First-principles data

Within dielectric-dependent range-separated hybrid r2SCAN, Se-site Br in free-standing 1T-PtSe2 single layer (remark: such values missed their lab check) is found to have a (+/0) CTL above the VBM of 1.21 eV, a (+/0) CTL below the CBM of 1.26 eV, a charge-state transition energy E(+1/0) on the absolute vacuum scale of -5.23 eV, a (0/-) CTL above the VBM of 2.11 eV, a (0/-) CTL below the CBM of 0.36 eV and a charge-state transition energy E(0/-1) on the absolute vacuum scale of -4.33 eV. an adatom of Ni on free-standing monolayer 2H-MoTe2 was studied in HSE06 (remark: the same atoms are lower as another defect; such values missed their lab check), where its (+/0) CTL above the VBM equals 0.48 eV, its (+/0) CTL below the CBM equals 1.09 eV and its charge-state transition energy E(+1/0) on the absolute vacuum scale equals -4.74 eV. Within HSE06, a fluorine dopant on an oxygen site adjacent to a fluorine dopant on an oxygen site in quartz (SiO2) [P3221] (in its lowest form at each charge) (remark: the pair may not be bound; its two charges lie on unlike sites or axes; not checked against measurements) is found to have a (0/2-) CTL above the VBM of 7.15 eV. Interstitial platinum in hexagonal La2O3 was studied in r2SCAN with HSE06 band edges (remark: a lower state may be missing; spin-orbit coupling matters here, and is left out; less sure for a partly filled d or f shell; r2SCAN misplaces the host's 4f levels; the host's gap may be too narrow), where its (2+/0) CTL above the VBM equals 2.37 eV and its (2+/0) CTL below the CBM equals 2.91 eV. A cerium dopant on a lithium site in ferroelectric LiNbO3 [R3c] was studied in HSE06 (remark: less sure for a partly filled d or f shell; the carriers may be the host's own; a charge may not be stable; the host's gap is unsure; not checked against measurements), where its (4+/3+) CTL above the VBM equals 0.59 eV and its (4+/3+) CTL below the CBM equals 4.64 eV. A germanium dopant on a nitrogen site in wurtzite GaN (net spin 0 μB at charge +5 and 1 μB at charge +4, in a metastable form at charge +4) was studied in HSE06 (remark: it has rearranged away from the named sites; the same atoms are lower as another defect; one charge is never the lowest (negative U); an unsure charge correction), where its (5+/4+) CTL above the VBM equals 0.87 eV and its (5+/4+) CTL below the CBM equals 2.34 eV. Se on Mo's site in free-standing monolayer 2H-MoSe2 was studied in HSE06 (remark: such values missed their lab check), where its (+/0) CTL above the VBM equals 0.22 eV, its (+/0) CTL below the CBM equals 1.76 eV, its charge-state transition energy E(+1/0) on the absolute vacuum scale equals -5.50 eV, its (0/-) CTL above the VBM equals 1.23 eV, its (0/-) CTL below the CBM equals 0.75 eV and its charge-state transition energy E(0/-1) on the absolute vacuum scale equals -4.50 eV. Within dielectric-dependent range-separated hybrid r2SCAN, gold adatom on a single layer of GaTe in vacuum, with no substrate (remark: the same atoms are lower as another defect; such values missed their lab check) is found to have a (+/0) CTL above the VBM of 1.16 eV, a (+/0) CTL below the CBM of 1.67 eV, a charge-state transition energy E(+1/0) on the absolute vacuum scale of -4.92 eV, a (0/-) CTL above the VBM of 2.32 eV, a (0/-) CTL below the CBM of 0.52 eV and a charge-state transition energy E(0/-1) on the absolute vacuum scale of -3.77 eV.